Calculated properties

We ran r2SCAN on spinel MnS4Yb2 and found that its permittivity at 633 nm (ε1) is 3.7 and its permittivity at 633 nm (ε2) is 2.2.